DFT results

We ran DFT-PBE on α-MnS (biaxially strained by +2.4% in the (001) plane) (remark: not the ground state) and found that its calculated energy gap is 0.00 eV.

We ran DFT-PBE on SrTl (space group Pm-3m) (-1.2% biaxial strain in the (001) plane) and found that its calculated energy gap is 0.00 eV.